Simulation summary

r²SCAN run on low-density amorphous InGaZnO4 (5.53 g/cm³), O atom (neighbours Ga at 1.82 Å (which has 4 O), Zn at 1.87 Å (4 O), Zn at 1.98 Å (4 O); 2.62 Å from the defect) at interstitial H (charge 0; as H on metal; nearest metals Zn at 1.8 Å, Zn at 1.8 Å, Zn at 3.4 Å, Zn at 3.4 Å and Ga at 3.5 Å) (remark: a learned potential made the glass; this form is never the stable one in HSE06) finished: spin-up minus spin-down s-electron count in the atomic PAW sphere = 0.003 electrons, spin-up minus spin-down p occupancy of the atom's PAW sphere = 0.070 electrons
r²SCAN run on amorphous indium zinc oxide with an atomic In:Zn ratio of 1:3, H atom (neighbours Zn at 1.65 Å (which has 3 O); nearest O at 2.73 and 2.78 Å) at an O vacancy holding one H (charge 0; as H on metal; the missing O was bonded to 2 In and 2 Zn; nearest metals Zn at 2.0 Å, In at 2.1 Å, In at 2.4 Å, Zn at 3.0 Å and Zn at 3.1 Å) (remark: a learned potential made the glass; this form is never the stable one in HSE06) finished: spin-up minus spin-down s-electron count in the atomic PAW sphere = 0.029 electrons
r²SCAN run on amorphous indium gallium oxide with an atomic In:Ga ratio of 1:1, O atom (neighbours Ga at 1.84 Å (which has 4 O), Ga at 1.87 Å (4 O), In at 2.16 Å (5 O); 2.34 Å from the defect) at interstitial H (charge 0; as H on metal; nearest metals Ga at 1.9 Å, Ga at 2.5 Å, In at 2.7 Å, Ga at 2.7 Å and In at 2.7 Å) (remark: a learned potential made the glass; this form is never the stable one in HSE06) finished: spin-up minus spin-down s-electron count in the atomic PAW sphere = 0.004 electrons, spin-up minus spin-down p occupancy of the atom's PAW sphere = 0.055 electrons
r²SCAN run on amorphous Ga2O3, O atom (neighbours Ga at 1.83 Å (which has 4 O), Ga at 1.85 Å (4 O), Ga at 1.99 Å (4 O); 2.99 Å from the defect) at an O vacancy holding one H (charge 0; as H on metal; the missing O was bonded to 3 Ga; nearest metals Ga at 1.9 Å, Ga at 2.0 Å, Ga at 2.4 Å, Ga at 3.4 Å and Ga at 3.6 Å) (remark: a learned potential made the glass; it may ionize in a larger cell; this form is never the stable one in HSE06) finished: spin-up minus spin-down s-electron count in the atomic PAW sphere = 0.020 electrons, spin-up minus spin-down p occupancy of the atom's PAW sphere = 0.027 electrons
LAK on r2SCAN geometries run on a-InGaZnO (In:Ga:Zn = 2:3:1), In atom (neighbours O at 2.12, 2.16, 2.20, 2.27 and 2.45 Å; nearest metal Ga at 3.15 Å; 2.01 Å from the defect) with the most spin in its sphere at an O vacancy (charge +1; the missing O was bonded to 2 In and 2 Ga; nearest metals In at 2.0 Å, In at 2.4 Å, Ga at 2.4 Å, Ga at 2.7 Å and Zn at 3.1 Å) (remark: a learned potential made the glass; it may ionize in a larger cell; this form is never the stable one in HSE06) finished: spin-up minus spin-down s-electron count in the atomic PAW sphere = 0.109 electrons, spin-up minus spin-down p occupancy of the atom's PAW sphere = 0.069 electrons, nd↑ − nd↓ in the atom's PAW sphere = 0.003 electrons
LAK on r2SCAN geometries run on amorphous indium zinc oxide with an atomic In:Zn ratio of 1:1, In atom (neighbours O at 2.08, 2.10, 2.13, 2.17 and 2.21 Å; nearest metal In at 3.23 Å; 4.84 Å from the defect) at an O vacancy (charge +1; the missing O was bonded to 2 In and 1 Zn; nearest metals In at 2.0 Å, Zn at 2.1 Å, In at 2.3 Å, In at 3.1 Å and Zn at 3.8 Å) (remark: a learned potential made the glass; it may ionize in a larger cell; this form is never the stable one in HSE06) finished: spin-up minus spin-down s-electron count in the atomic PAW sphere = 0.002 electrons, spin-up minus spin-down p occupancy of the atom's PAW sphere = 0.001 electrons, nd↑ − nd↓ in the atom's PAW sphere = 0.001 electrons
r²SCAN run on a-InGaZnO (In:Ga:Zn = 4:1:1), In atom (neighbours O at 2.09, 2.11, 2.12 and 2.17 Å; nearest metal In at 3.16 Å; 2.32 Å from the defect) with the most spin in its sphere at an O vacancy (charge +1; the missing O was bonded to 3 In and 1 Zn; nearest metals In at 2.2 Å, In at 2.3 Å, Zn at 2.6 Å, In at 2.6 Å and Ga at 3.3 Å) (remark: a learned potential made the glass; it may ionize in a larger cell; this form is never the stable one in HSE06) finished: spin-up minus spin-down s-electron count in the atomic PAW sphere = 0.068 electrons, spin-up minus spin-down p occupancy of the atom's PAW sphere = 0.033 electrons, nd↑ − nd↓ in the atom's PAW sphere = 0.006 electrons
LAK on r2SCAN geometries run on amorphous indium gallium oxide with an atomic In:Ga ratio of 1:5, H atom (nearest O at 0.994 and 2.52 Å; its O has Ga at 1.86 Å (which has 5 O), In at 2.14 Å (5 O)) at interstitial H (charge 0; as a hydroxyl; nearest metals Ga at 2.1 Å, Ga at 2.4 Å, In at 2.7 Å, Ga at 2.7 Å and Ga at 3.3 Å) (remark: a learned potential made the glass; this form is never the stable one in HSE06) finished: spin-up minus spin-down s-electron count in the atomic PAW sphere = -0.004 electrons
r²SCAN run on amorphous indium zinc oxide with an atomic In:Zn ratio of 1:2, In atom (neighbours O at 2.09, 2.09, 2.09, 2.16 and 2.29 Å; nearest metal In at 3.22 Å; 3.16 Å from the defect) at an O vacancy holding one H (charge 0; as H on metal; the missing O was bonded to 1 In and 2 Zn; nearest metals Zn at 1.8 Å, Zn at 2.0 Å, In at 2.1 Å, In at 3.2 Å and Zn at 3.3 Å) (remark: a learned potential made the glass; it may ionize in a larger cell; this form is never the stable one in HSE06) finished: spin-up minus spin-down s-electron count in the atomic PAW sphere = 0.005 electrons, spin-up minus spin-down p occupancy of the atom's PAW sphere = 0.002 electrons, nd↑ − nd↓ in the atom's PAW sphere = 0.001 electrons
LAK on r2SCAN geometries run on amorphous In-Ga-Zn oxide (In:Ga:Zn = 1:1:4), Zn atom (neighbours O at 1.90, 1.92, 1.94 and 2.12 Å; nearest metal Zn at 2.66 Å; 3.96 Å from the defect) at interstitial H (charge 0; as H on metal; nearest metals Zn at 1.7 Å, Zn at 2.0 Å, Zn at 3.0 Å, Zn at 3.2 Å and In at 3.3 Å) (remark: a learned potential made the glass; the structure isn't a minimum in HSE06; this form is never the stable one in HSE06) finished: spin-up minus spin-down s-electron count in the atomic PAW sphere = -0.002 electrons, spin-up minus spin-down p occupancy of the atom's PAW sphere = -0.002 electrons, nd↑ − nd↓ in the atom's PAW sphere = 0.008 electrons
HSE06 on r2SCAN geometries run on a-InGaZnO (In:Ga:Zn = 1:3:2), O atom (neighbours Ga at 1.82 Å (which has 3 O), Ga at 1.87 Å (4 O), Zn at 1.96 Å (4 O); 2.89 Å from the defect) at an O vacancy (charge +1; the missing O was bonded to 3 Ga; nearest metals Ga at 1.7 Å, Ga at 1.9 Å, Ga at 2.2 Å, Ga at 3.4 Å and Ga at 3.5 Å) (remark: a learned potential made the glass; this form is never the stable one in HSE06) finished: spin-up minus spin-down s-electron count in the atomic PAW sphere = 0.004 electrons, spin-up minus spin-down p occupancy of the atom's PAW sphere = 0.055 electrons
LAK on r2SCAN geometries run on a-InGaZnO (In:Ga:Zn = 1:3:6), In atom (neighbours O at 2.08, 2.10, 2.19, 2.23, 2.25 and 2.30 Å; nearest metal Ga at 3.02 Å; 5.0 Å from the defect) at an O vacancy (charge +1; the missing O was bonded to 1 Ga and 2 Zn; nearest metals Zn at 1.7 Å, Ga at 1.7 Å, Zn at 2.3 Å, Zn at 2.6 Å and Ga at 3.3 Å) (remark: a learned potential made the glass; this form is never the stable one in HSE06) finished: spin-up minus spin-down s-electron count in the atomic PAW sphere = 0.001 electrons, spin-up minus spin-down p occupancy of the atom's PAW sphere = 0.001 electrons, nd↑ − nd↓ in the atom's PAW sphere = 0.000 electrons
r²SCAN run on a-InGaZnO (In:Ga:Zn = 5:1:6), O atom (neighbours Ga at 1.87 Å (which has 3 O), Zn at 2.00 Å (4 O), In at 2.22 Å (6 O); 2.89 Å from the defect) at an O vacancy (charge +1; the missing O was bonded to 1 In, 1 Ga and 1 Zn; nearest metals Ga at 1.8 Å, Zn at 2.1 Å, In at 2.4 Å, Zn at 3.3 Å and Zn at 3.8 Å) (remark: a learned potential made the glass; it may ionize in a larger cell; this form is never the stable one in HSE06) finished: spin-up minus spin-down s-electron count in the atomic PAW sphere = 0.007 electrons, spin-up minus spin-down p occupancy of the atom's PAW sphere = 0.051 electrons
r²SCAN run on amorphous gallium zinc oxide with an atomic Ga:Zn ratio of 1:1, O atom (neighbours Ga at 1.90 Å (which has 3 O), Zn at 1.99 Å (4 O), Zn at 2.04 Å (4 O), Zn at 2.13 Å (4 O); 3.44 Å from the defect) at an O vacancy (charge +1; the missing O was bonded to 1 Ga and 3 Zn; nearest metals Ga at 1.9 Å, Zn at 2.5 Å, Zn at 2.6 Å, Zn at 2.7 Å and Ga at 3.6 Å) (remark: a learned potential made the glass; this form is never the stable one in HSE06) finished: spin-up minus spin-down s-electron count in the atomic PAW sphere = 0.008 electrons, spin-up minus spin-down p occupancy of the atom's PAW sphere = 0.063 electrons
r²SCAN run on amorphous gallium zinc oxide with an atomic Ga:Zn ratio of 2:1, O atom (neighbours Ga at 1.86 Å (which has 3 O), Ga at 1.87 Å (4 O), Ga at 2.06 Å (5 O); 2.69 Å from the defect) at an O vacancy holding one H (charge 0; as H on metal; the missing O was bonded to 2 Ga and 1 Zn; nearest metals Ga at 1.6 Å, Ga at 1.8 Å, Zn at 2.1 Å, Ga at 3.2 Å and Ga at 3.3 Å) (remark: a learned potential made the glass; this form is never the stable one in HSE06) finished: spin-up minus spin-down s-electron count in the atomic PAW sphere = 0.006 electrons, spin-up minus spin-down p occupancy of the atom's PAW sphere = 0.068 electrons
HSE06 on r2SCAN geometries run on a-InGaZnO (In:Ga:Zn = 3:1:1), O atom (neighbours Zn at 1.95 Å (which has 4 O), In at 2.04 Å (4 O), In at 2.11 Å (6 O); 3.3 Å from the defect) at an O vacancy (charge +1; the missing O was bonded to 2 In and 1 Ga; nearest metals Ga at 1.8 Å, In at 2.0 Å, In at 2.9 Å, In at 3.3 Å and Zn at 3.3 Å) (remark: a learned potential made the glass; this form is never the stable one in HSE06) finished: spin-up minus spin-down s-electron count in the atomic PAW sphere = 0.005 electrons, spin-up minus spin-down p occupancy of the atom's PAW sphere = 0.042 electrons
LAK on r2SCAN geometries run on amorphous Ga-Zn oxide (Ga:Zn = 1:5), Zn atom (neighbours O at 2.01, 2.06 and 2.11 Å; nearest metal Zn at 2.92 Å; 2.1 Å from the defect) with the most spin in its sphere at an O vacancy (charge +1; the missing O was bonded to 4 Zn; nearest metals Zn at 1.8 Å, Zn at 2.1 Å, Zn at 2.3 Å, Zn at 2.5 Å and Zn at 3.4 Å) (remark: a learned potential made the glass; this form is never the stable one in HSE06) finished: spin-up minus spin-down s-electron count in the atomic PAW sphere = 0.066 electrons, spin-up minus spin-down p occupancy of the atom's PAW sphere = 0.041 electrons, nd↑ − nd↓ in the atom's PAW sphere = 0.006 electrons
r²SCAN run on a-InGaZnO (In:Ga:Zn = 3:1:2), Ga atom (neighbours O at 1.81, 1.83, 1.86 and 1.94 Å; nearest metal In at 2.98 Å; 5.4 Å from the defect) at an O vacancy holding one H (charge 0; as H on metal; the missing O was bonded to 3 In; nearest metals In at 2.0 Å, In at 2.2 Å, In at 2.4 Å, Zn at 3.4 Å and Zn at 3.5 Å) (remark: a learned potential made the glass; it may ionize in a larger cell; this form is never the stable one in HSE06) finished: spin-up minus spin-down s-electron count in the atomic PAW sphere = 0.007 electrons, spin-up minus spin-down p occupancy of the atom's PAW sphere = 0.004 electrons, nd↑ − nd↓ in the atom's PAW sphere = 0.001 electrons
HSE06 on r2SCAN geometries run on a-InGaZnO (In:Ga:Zn = 2:1:3), Zn atom (neighbours O at 1.89, 1.96 and 1.99 Å; nearest metal In at 2.78 Å; 1.56 Å from the defect) at an O vacancy (charge +1; the missing O was bonded to 1 In and 2 Zn; nearest metals Zn at 1.6 Å, In at 2.0 Å, Zn at 2.5 Å, Zn at 3.3 Å and Zn at 3.4 Å) (remark: a learned potential made the glass; the structure isn't a minimum in HSE06; it may ionize in a larger cell; this form is never the stable one in HSE06) finished: spin-up minus spin-down s-electron count in the atomic PAW sphere = 0.016 electrons, spin-up minus spin-down p occupancy of the atom's PAW sphere = 0.024 electrons, nd↑ − nd↓ in the atom's PAW sphere = 0.016 electrons
HSE06 on r2SCAN geometries run on amorphous In-Zn oxide (In:Zn = 1:5), O atom (neighbours Zn at 1.88 Å (which has 3 O), Zn at 1.95 Å (4 O), Zn at 1.97 Å (4 O); 2.62 Å from the defect) at interstitial H (charge 0; as H on metal; nearest metals Zn at 1.7 Å, Zn at 1.7 Å, Zn at 2.4 Å, Zn at 2.5 Å and Zn at 2.9 Å) (remark: a learned potential made the glass; the structure isn't a minimum in HSE06; this form is never the stable one in HSE06) finished: spin-up minus spin-down s-electron count in the atomic PAW sphere = 0.002 electrons, spin-up minus spin-down p occupancy of the atom's PAW sphere = 0.078 electrons
LAK on r2SCAN geometries run on amorphous Ga-Zn oxide (Ga:Zn = 1:2), Zn atom (neighbours O at 1.90, 1.95 and 1.99 Å; nearest metal Zn at 2.67 Å; 1.75 Å from the defect) with the most spin in its sphere at an O vacancy (charge +1; the missing O was bonded to 4 Zn; nearest metals Zn at 1.7 Å, Zn at 1.7 Å, Zn at 2.2 Å, Zn at 3.2 Å and Zn at 3.3 Å) (remark: a learned potential made the glass; the structure isn't a minimum in HSE06; this form is never the stable one in HSE06) finished: spin-up minus spin-down s-electron count in the atomic PAW sphere = 0.067 electrons, spin-up minus spin-down p occupancy of the atom's PAW sphere = 0.073 electrons, nd↑ − nd↓ in the atom's PAW sphere = 0.003 electrons
LAK on r2SCAN geometries run on amorphous In-Zn oxide (In:Zn = 2:1), In atom (neighbours O at 2.12, 2.15, 2.19, 2.20 and 2.25 Å; nearest metal In at 3.17 Å; 4.87 Å from the defect) at an O vacancy (charge +1; the missing O was bonded to 3 In; nearest metals In at 1.9 Å, In at 2.1 Å, In at 2.2 Å, Zn at 3.5 Å and Zn at 3.6 Å) (remark: a learned potential made the glass; the structure isn't a minimum in HSE06; it may ionize in a larger cell; this form is never the stable one in HSE06) finished: spin-up minus spin-down s-electron count in the atomic PAW sphere = 0.003 electrons, spin-up minus spin-down p occupancy of the atom's PAW sphere = 0.001 electrons, nd↑ − nd↓ in the atom's PAW sphere = 0.000 electrons
HSE06 on r2SCAN geometries run on amorphous gallium zinc oxide with an atomic Ga:Zn ratio of 5:1, H atom (no metal; nearest O at 2.75 and 2.83 Å; H at 0.746 Å) at an O vacancy holding two H (charge +1; as H2; the missing O was bonded to 3 Ga; nearest metals Ga at 1.7 Å, Ga at 2.6 Å, Ga at 2.8 Å, Ga at 2.9 Å and Ga at 3.4 Å) (remark: a learned potential made the glass; this form is never the stable one in HSE06) finished: spin-up minus spin-down s-electron count in the atomic PAW sphere = 0.001 electrons